Simulation summary

compound & theory & remark & band offset VBM(film) − VBM(substrate) [eV] & band offset CBM(film) − CBM(substrate) [eV] \\
\hline
Pnma Sn2S3(001) on C2/c Lu2SiO5(11-1) & r2SCAN+rVV10 with HSE06 band edges & - & 2.55 & -2.75 \\
Fm-3m NaBr(110) on I4/mmm KAgO(110) & r2SCAN+rVV10 with HSE06 band edges & - & -1.77 & 0.609 \\
film of ZnO (10$\bar{1}$0) [P6$_{3}$mc] on CdP$_{2}$ (100) [Pna2$_{1}$], fit 3 & r2SCAN+rVV10 with HSE06 band edges & - & -1.75 & -1.34 \\
Fm-3m CaF2(111) on R-3m RbTmS2(0001) & r2SCAN+rVV10 with HSE06 band edges & 4f levels left out & -6.97 & -0.664 \\